Formula	Symmetry	System	Method	Remark	Substitutional energy [eV]
lithium niobite (LiNbO$_2$)	-	Zn$_\text{Li}$ defect, 1-in-8 replacement	GGA-PBEsol	-	4.5
MgSc$_2$Au$_4$Al	No. 166	Sn$_\text{Mg}$ defect, 1-in-4 replacement	r2SCAN+D3(BJ)-ATM	doubtful: it includes the strain energy of another functional's geometry	0.5
LiYbS2	R-3m	Te substituting for S, 1 in 14	GGA-PBEsol	-	1.1
MgSc2SnO6	R3	Zn substituting for Mg, 1 in 4	GGA-PBEsol	-	2.9
Sc$_3$P	No. 62	Mg$_\text{Sc}$ defect (3-fold site), 1-in-24 replacement	GGA-PBEsol	-	0.6
AgIn$_3$P$_2$Te$_2$	No. 115	Pb$_\text{In}$ defect (next to 2 P and 2 Te), 1-in-12 replacement	PET-OMat-S+D3(BJ) (machine-learned potential)	-	1.1
YZrAs	P4/nmm	Bi substituting for As, 1 in 8	r2SCAN+rVV10	-	1.5
Zr$_3$IrGa$_5$	No. 157	Al$_\text{Ga}$ defect (12-fold site), 1-in-15 replacement	rev-vdW-DF2	doubtful: it includes the strain energy of another functional's geometry	-0.3